First-principles data

[PET-MAD-S 1.6 (machine-learned potential)] beta-HgS, sulfur-site selenium, 1/16 substitution: substitutional energy = -0.03 eV
[rev-vdW-DF2] Sn3S2Se4 (P-3m1, #164), sulfur-site phosphorus, doped with 12.5% phosphorus: cell length a = 3.832 angstrom, c lattice constant = 17.69 angstrom, average distance from the dopant site to its 3 nearest neighbors = 2.635 angstrom, volumetric strain based on volume per atom = -0.724 %